{"compound": "normal O site near the interface of an amorphous SiO₂ film on amorphous InGaZnO₄", "system": "4.3 Å into the amorphous InGaZnO4 from interface 2, total charge +1, reaction: O-H → H on another O, sought towards the channel's middle", "method": "r2SCAN", "remark": "one path at one site in one model; the products have a lower arrangement; only H's modes are counted; not checked against measurements", "ΔE_ZPE‡ (forward, H) [eV]": -0.138, "ΔE_ZPE‡ (forward, D) [eV]": -0.098, "ΔZPE‡_rev (H) [eV]": -0.131, "ZPE(transition state) − ZPE(final state) for deuterium [eV]": -0.092, "reaction ZPE change, products minus reactants, with ¹H [eV]": -0.008, "zero-point energy contribution to ΔE of reaction, with deuterium [eV]": -0.005}
{"compound": "a C dangling bond (backed by three Si) near the interface of SiO2 on the polar faces of 4H-SiC", "system": "0.8 Å into the 4H-SiC from interface 2, the C face, (000-1), of 4H-SiC against SiO2, total charge 0, reaction: C• + H2 → C-H + H", "method": "r2SCAN", "remark": "one path at one site in one model; only H's modes are counted; the same calculation in HSE06 missed its lab check", "ΔE_ZPE‡ (forward, H) [eV]": -0.046, "ΔE_ZPE‡ (forward, D) [eV]": -0.033, "ΔZPE‡_rev (H) [eV]": -0.036, "ZPE(transition state) − ZPE(final state) for deuterium [eV]": -0.026, "reaction ZPE change, products minus reactants, with ¹H [eV]": -0.010, "zero-point energy contribution to ΔE of reaction, with deuterium [eV]": -0.007}
{"compound": "SiO2 on Si0.75Ge0.25(110) strained to Si", "system": "Si dangling bond (backed by three Si, a centre of the Pb family) near the interface, 0.9 Å into the Si0.75Ge0.25 from interface 1, total charge 0, reaction: Si• + HF → Si-F + H", "method": "r2SCAN", "remark": "one path at one site in one model; the released atom ends up bonded, not free; only H's modes are counted; not checked against measurements", "ΔE_ZPE‡ (forward, H) [eV]": -0.238, "ΔE_ZPE‡ (forward, D) [eV]": -0.169, "ΔZPE‡_rev (H) [eV]": -0.091, "ZPE(transition state) − ZPE(final state) for deuterium [eV]": -0.064, "reaction ZPE change, products minus reactants, with ¹H [eV]": -0.148, "zero-point energy contribution to ΔE of reaction, with deuterium [eV]": -0.104}
{"compound": "O vacancy near the interface of La-doped HfO2/SiO2 on Si(001)", "system": "0.2 Å into the amorphous HfO2 from interface 2, the first interface of SiO2 with HfO2, total charge +1, reaction: H in the O vacancy → the vacancy + H on a nearby anion", "method": "r2SCAN", "remark": "one path at one site in one model; only H's modes are counted; not checked against measurements", "ΔE_ZPE‡ (forward, H) [eV]": -0.092, "ΔE_ZPE‡ (forward, D) [eV]": -0.065, "ΔZPE‡_rev (H) [eV]": -0.140, "ZPE(transition state) − ZPE(final state) for deuterium [eV]": -0.099, "reaction ZPE change, products minus reactants, with ¹H [eV]": 0.049, "zero-point energy contribution to ΔE of reaction, with deuterium [eV]": 0.034}